Task: estimate the r²SCAN+rVV10 result for polar orthorhombic (Pca21) Hf0.5Zr0.5O2 with Sr on 6.25% of the cation sites and compensating vacancies on 3.12% of the O sites ((111) film at 0% biaxial strain, one quasi-random Hf15Zr15Sr2O62 cell, single domain, axis 1 the long one and 3 along the polarization as counted from fluorite) (remark: not checked against measurements).
Answer: elastic constant C11 357 GPa, elastic constant C22 348 GPa, elastic constant C33 353 GPa, elastic constant C23 115 GPa, elastic constant C13 113 GPa and elastic constant C12 139 GPa

Q: What does PBE0-D3(BJ) on r²SCAN+rVV10 geometries give for one H2 molecule in ZrO2 in the amorphous state (lowest-energy interstitial site of one cell, centre 2.37 Å from the nearest pristine host atom, shortest contact with the host H···O 2.31 Å) (remark: not checked against measurements; a learned potential made the glass; for the intact gas, which may also react with the glass)?
A: The binding energy of the dissolved species in the host (free gas as zero, negative if bound) is -0.01 eV.

Task: estimate the DD-PBE0 + transition-state theory with r²SCAN prefactors result for hydrogen interstitial (H_i) in a-In-Ga-Zn-O with In:Ga:Zn = 1:4:1 (realization no. 3 of the 174-atom cell) (remark: a learned potential made the glass; the activation energy is too high, to judge by measurements).
Answer: log10 D_eff [cm²/s] (T = 100 °C, EF = CBM, trapping at q = -1) -26.0, log10 D_eff [cm²/s] (T = 200 °C, EF = CBM, trapping at q = -1) -20.6, log10 D_eff [cm²/s] (T = 300 °C, EF = CBM, trapping at q = -1) -17.2 and log10 D_eff [cm²/s] (T = 400 °C, EF = CBM, trapping at q = -1) -14.7

Q: What does HSE06 give for a Ge dangling bond (backed by three Si) near the interface of SiO2 on relaxed Si0.75Ge0.25(001) (0.6 Å into the Si0.75Ge0.25 from interface 2) (remark: one site in one model; this method failed its lab check on Si and SiC)?
A: The thermodynamic charge-state transition energy (0/-1) from the valence band top of Si0.75Ge0.25 is 0.32 eV, the thermodynamic transition level (0/-1), energy below the conduction band edge of Si0.75Ge0.25 is 0.69 eV, the defect level (0/-1) above EV of a-SiO2 is 4.35 eV and the Ec − E(0/-1), amorphous SiO2 is 3.12 eV.

Task: estimate the r²SCAN+rVV10 result for AlMe2Cl adsorbed on bare α-quartz SiO2(0001), closed by siloxane bridges (adsorbed without dissociation, 0.70/nm²).
Answer: surface preparation energy (distortion to the adsorption geometry) 0.12 eV, deformation energy of the adsorbate 0.16 eV, interaction energy between the distorted adsorbate and distorted surface -0.88 eV and nonlocal dispersion contribution to the adsorption energy -0.31 eV

Task: estimate the B3LYP-D4/C-PCM result for the TS1 structure on the aqueous-phase pathway for Ge–O scission of GeCl(OH)2-OGeH3 (a molecular model of GeO2) by the HF2⁻ anion (3 further explicit waters, etchant at 1 mol/L, associative path; at this point: Ge-F forms).
Answer: length of the Ge–O bond to the leaving group 1.768 angstrom, magnitude of the imaginary frequency ν‡ 93 cm⁻¹, internuclear distance of the nascent Ge–F bond 2.401 angstrom and angle θ between the incipient bond and the bond to the leaving group (LG) 81 degrees

Q: What does scalar-relativistic r²SCAN give for a pair of neutral Al and Sb atoms in vacuum (lowest electronic state identified) (remark: the basis may hold a barely bound electron too tightly)?
A: The highest occupied molecular orbital (HOMO) energy at r = 0.4 Å is -0.27 eV.

Task: estimate the LDA result for AlN (wurtzite), La content 8.33% of cation sites (uniform switching path through layered-hexagonal, (0001) film, ε_biax = +1%, one quasirandom Al44La4N48 cell) (remark: the same calculation in r2SCAN+rVV10 missed its lab check; real films switch at far lower fields).
Answer: homogeneous-switching coercive field from the path's steepest slope, forward 30.3 MV/cm and Ec,int from the path's maximum slope, backward direction 29.9 MV/cm

Task: estimate the HSE06 on r²SCAN+rVV10 geometries result for polar Pca2₁ Hf0.5Zr0.5O2 containing Mg on 3.12% of cation sites together with compensating O-site vacancies on 1.56% of O sites ((001)-oriented film at 0% epitaxial strain, biaxial, one Zr16Hf15MgO63 special quasirandom structure, uniform switching through the Pbcm phase, oxygen ions passing through the cation planes).
Answer: calculated band gap (at the transition state) 5.03 eV

Q: What does LDA give for GaN (wurtzite), Sc content 41.7% of cation sites ((0001) film, equibiaxial strain +3%, one SQS realization (Ga28Sc20N48), single polarization domain) (remark: the same calculation in r2SCAN+rVV10 missed its lab check)?
A: The effective thin-film piezoelectric coefficient d33,f (substrate-clamped, along the surface normal) is 27.19 pm/V.

Q: What does optB88-vdW//rev-vdW-DF2 give for the reaction Mo((CH3)3CN)2(N(CH3)2)2* → Mo(CH3C(CH2)(CH3)N)((CH3)3CN)(N(CH3)2)2* + H* on Mo(110) precovered with 3.4 C2H5 per nm² (A = 1.75 nm²) (remark: the same calculation in rev-vdW-DF2 missed its lab check on clean surfaces' barriers; the layer rearranges into a higher form than its reference, and a lower one may exist)?
A: The reaction barrier measured from the adsorbed reactant is 0.85 eV, the apparent activation energy relative to the gas-phase reactant is -1.73 eV and the transition-state destabilisation relative to the clean surface, both energies referenced to the gas (positive = less stable) is 2.09 eV.

Task: estimate the r2SCAN result for a Zn atom (neighbours O at 1.92, 1.97, 2.00 and 2.00 Å; nearest metal Ga at 3.08 Å; 4.64 Å from the defect) at an O vacancy (charge +1; the missing O was bonded to 1 Ga and 2 Zn; nearest metals Ga at 1.8 Å, Zn at 1.9 Å, Zn at 2.6 Å, Zn at 2.8 Å and Zn at 2.9 Å) in amorphous Ga-Zn oxide (Ga:Zn = 1:5) (remark: a learned potential made the glass; this form is never the stable one in HSE06).
Answer: Ns↑ − Ns↓ in the atom's PAW sphere 0.003 electrons, p-orbital spin population in the atom's PAW sphere 0.003 electrons and spin-up minus spin-down d occupation in the atom's PAW sphere 0.001 electrons